Computed values

[r2SCAN+rVV10] ScSeBr [Pmmn]: ΔEf = -2.0 eV per atom